Computed values

We ran r2SCAN and r2SCAN+rVV10 on In2ZnTe3Se (space group P1, triclinic) and found that its highest longitudinal-optic (LO) polar mode frequency is 213 1/cm.
We ran r²SCAN on TaAgO2F2 (space group P21/m, monoclinic) and found that its highest longitudinal-optic (LO) polar mode frequency is 918 1/cm.